Calculated properties

When a Cd-on-Si substitution in 4H-SiC (4H polytype, charge +1, spin 3/2, on the hexagonal site of Si, about C3v symmetry, nucleus: Si with 4 C at 1.86 to 1.88 Å, 1.86 Å from the atom with the most spin, mean of 3 alike, the lower in isotropic coupling's size of 2 such) is calculated with hybrid DFT (HSE06) (remark: the isotropic part lacks core polarization), the isotropic ²⁹Si hyperfine coupling a is 7.08 MHz and the axial ²⁹Si hyperfine coupling b (A∥ = a + 2b) is -0.24 MHz.
When a pair made of a H interstitial defect and a La-on-Hf substitution in hafnon (HfSiO4) (charge +2, spin 1, about C1 symmetry, nucleus: Si with 4 O at 1.60 to 1.65 Å, 1.65 Å from the atom with the most spin) is calculated with r²SCAN on HSE06 geometries (remark: the defect's images may have set the spin's place; the isotropic part lacks core polarization), the isotropic ²⁹Si hyperfine coupling a is 12.0 MHz and the axial ²⁹Si hyperfine coupling b (A∥ = a + 2b) is -0.36 MHz.
When a pair made of an Au substitutional and an Al substitutional in Si-I (charge 0, spin 1, about C3v symmetry, nucleus: Si with 3 Si at 2.34 to 2.36 Å and 1 Au at 2.42 Å, 2.42 Å from the atom with the most spin, mean of 3 alike) is calculated with PBEsol on HSE06 geometries (remark: the ground state is unsure; the isotropic part lacks core polarization), the isotropic ²⁹Si hyperfine coupling a is -26.3 MHz and the axial ²⁹Si hyperfine coupling b (A∥ = a + 2b) is -10.9 MHz.
We ran r²SCAN on HSE06 geometries on a pair made of a Si-on-N antisite and a C-on-N substitution in β-Si3N4 (charge -1, spin 1/2, on the N site with 3 Si at a mean 1.73 Å and the N site with 3 Si at a mean 1.73 Å, about C1 symmetry, nucleus: Si with 3 N at 1.73 to 1.76 Å and 1 Si at 2.11 Å, with the most spin) (remark: this charge is never the stable one; the isotropic part lacks core polarization) and found that its isotropic ²⁹Si hyperfine coupling a is -100 MHz and its axial ²⁹Si hyperfine coupling b (A∥ = a + 2b) is -12.7 MHz.